ZrHg2Sb (space group I-4m2), -2.4% biaxial strain in the (001) plane by r2SCAN meta-GGA → ε_zz (z normal to the (001) plane) 2.302 %
MgFePd6 (space group P4/mmm), -2% biaxial strain in the (001) plane by DFT (PBEsol) → ε_zz (z normal to the (001) plane) 2.702 %
intermetallic ZrAu4 (space group No. 87), +2% biaxial strain in the (001) plane by r2SCAN meta-GGA → ε_zz (z normal to the (001) plane) -3.167 %
chalcopyrite cadmium germanium diphosphide, +1.5% biaxial strain in the (001) plane by HSE06 hybrid DFT → ε_zz (z normal to the (001) plane) -1.739 %